We ran r2SCAN shifted to the HSE06 gap on the vanadium selenide V9Se8 (space group P1) and found that its calculated blueshift of the absorption onset from the bandgap is 0.16 eV, its photon energy at which the direct absorption coefficient reaches 10 μm⁻¹ is 1.07 eV, its linear absorption coefficient (direct transitions, 589 nm) is 31 per μm and its ideal solar conversion efficiency of a 0.5 micron thick PV cell without phonon-assisted absorption is 24.0 %. We ran r2SCAN+rVV10 shifted to the HSE06 gap on RhSeCl (space group P3m1) and found that its calculated blueshift of the absorption onset from the bandgap is 0.26 eV, its photon energy at which the direct absorption coefficient reaches 10 μm⁻¹ is 2.64 eV, its linear absorption coefficient (direct transitions, 589 nm) is 0.00 per μm and its ideal solar conversion efficiency of a 0.5 micron thick PV cell without phonon-assisted absorption is 10.8 %.